First-principles data

At the r²SCAN+SOC level, Al₆Fe₅Ni (No. 65) shows a magneto-crystalline anisotropy energy density K_MCA of 0.14 MJ/m³, a MCA energy of 0.026 meV per magnetic atom and a μ₀H_K of 1.6 T.